crystal; space group; functional; remark; formation enthalpy [eV/atom]; experimental value
SnGe2O6; C222; GGA-PBEsol; doubtful: it includes the strain energy of another functional's geometry; -1.5; -
LiAlPI; R3m; LDA; -; -0.3; -
SrZrNi10; P6/mmm; GGA-PBE; -; -0.1; -
InHgH2O2; C2; GGA-PBEsol; -; -0.7; -
Hg6S3Te2Se; P31m; GGA-PBE; -; -0.1; -
YAlSi2O7; C2; MS2; doubtful: it includes the strain energy of another functional's geometry; -3.2; -
Ta6HfC7; Immm; PET-OMAD-S (machine-learned potential); -; -0.8; -
NbWO4; Cmmm; LDA; doubtful: it includes the strain energy of another functional's geometry; -2.7; -
LiAg2Cd; Fm-3m; r²SCAN; -; -0.2; -
GeS; F-43m; r²SCAN; doubtful: it includes the strain energy of another functional's geometry; 0.1; GeS (Pnma): formation enthalpy = -69 kJ/mol, or -0.358 eV/atom (298 K)
Cd3Se2Te; P3m1; GGA-PBE; doubtful: it includes the strain energy of another functional's geometry; -0.5; -
TaCoNi2Al2; Amm2; r²SCAN; doubtful: it includes the strain energy of another functional's geometry; -0.4; -
ZrCl4; P2/c; PBE+D3(BJ); -; -1.9; formation enthalpy = -980.52 kJ/mol (polycrystal, 298.15 K, chlorination calorimetry)
HgCd3Zn3Se7; R3m; GGA-PBEsol; -; -0.5; -
ThCo2Ge2; P4/nmm; SevenNet-0 (machine-learned potential); -; -0.6; -
Ga3Al3NP5; Cm; MACE-MPA-0+D3(BJ) (machine-learned potential); -; -0.5; -
Li2GeWO6; P4/m; r2SCAN+rVV10; -; -2.1; -
TaNb3As2P2; Cm; PET-OMat-S (machine-learned potential); -; -0.8; -
Hf3NbO8; Pm-3m; GGA-PBEsol; -; -3.3; -
W3SiC4; P-43m; PBE+SOC; doubtful: it includes the strain energy of another functional's geometry; 0.5; -
TaV3Si3Ge; Pm; rSCAN; doubtful: it includes the strain energy of another functional's geometry; -0.2; -
PbFe2TiO6; R3; GGA-PBEsol; -; -1.8; -
CaBi2; Cmcm; r²SCAN; -; -0.6; -
Hf2GeNbO8; Amm2; GGA-PBEsol; -; -2.7; -